With TM, we obtain for orthorhombic CaCe3Se2S2 in Cmmm ((1+1) SL) a maximum local spin moment of 0.949 μB.